Formula; Symmetry; Case; Theory; Result
Li2HfP2; P-4m2; -; r²SCAN+rVV10; average volume per atom 19.6 A^3/atom
Sb3Se4; C2/m; -; r²SCAN+rVV10; "shear elastic modulus 13 GPa; modulus of elasticity in tension 34 GPa"
Sc3SiSe2; C2/c; -; linear response in r²SCAN; electron-phonon coupling parameter λel-ph 0.21
V2B; I4/m; -; r2SCAN meta-GGA; "ρ(300 K) for 8 nm × 8 nm wire (r2SCAN, SOC-corrected where applicable) 22.2 μΩ cm; Drude relaxation time at 300 K (r2SCAN, with any spin-orbit correction) 13.6 fs; r2SCAN Ziman electron-phonon resistivity at 77 K, SOC-corrected where applicable 1.34 μΩ cm; unscreened free-carrier plasma energy (r2SCAN meta-GGA, any SOC correction included) 3.98 eV; temperature coefficient of the phonon-limited resistivity at 300 K (r2SCAN, with any spin-orbit correction) 0.435 % per K; maximum-to-minimum directional resistivity ratio from r2SCAN with any spin-orbit coupling correction 1.67"
Cu2CdSnSe3S; Cm; -; HSE06 hybrid DFT; "lattice thermal conductivity κa at 300 K (Boltzmann transport, HSE06 hybrid functional) 5.38 W m-1 K-1; HSE06-BTE κl ∥ b at 300 K 4.93 W m-1 K-1; HSE06 lattice thermal conductivity κ_lat in the c direction at 300 K from the phonon Boltzmann equation 5.08 W m-1 K-1; thermal-conductivity-weighted median phonon mean free path at 300 K from HSE06 BTE calculations 252.9 nm; average isotopically pure lattice thermal conductivity at 300 K (BTE, HSE06) 5.02 W m-1 K-1; fractional four-phonon scattering rate Γ4/Γ_tot of heat-carrying phonons at 300 K from the HSE06 Boltzmann transport equation (BTE) 17.2 %"
A-site-ordered perovskite NdCu3Fe4O12; -; gap: HSE06, wavelength: 589, thickness: 30; r²SCAN+U with independent particles and HSE06's gap, at long wavelengths; "static refractive index in the independent-particle approximation 2.84; Δn(ω→0) in the IPA 0.000"
protactinium nitride (PaN); Fm-3m; -; Ziman's formula (on r²SCAN's electron-phonon coupling, with PBEsol's spin-orbit correction); temperature coefficient of the phonon-limited resistivity at 300 K (r2SCAN, with any spin-orbit correction) 0.410 % per K
silver bismuth telluride (AgBiTe2); I-42d; -; Meep, on r²SCAN+rVV10 with the gap of HSE06; "wire-grid extinction ratio (ER) at λ = 248 nm 27.7 dB; 248 nm transmittance as a wire-grid polarizer 44 %"
RbAu3Al4; P4/mmm; (001) slab; r2SCAN meta-GGA; work function 1.57 eV
Sr2Ni3Ge5; Ibam; -; r2SCAN meta-GGA; enthalpy of formation -0.47 eV/atom
NiIr3Si2; P21/m; -; r2SCAN meta-GGA; enthalpy of formation -0.52 eV/atom
Hf2ZrC2; C2/m; (131) slab; r2SCAN meta-GGA; work function 3.46 eV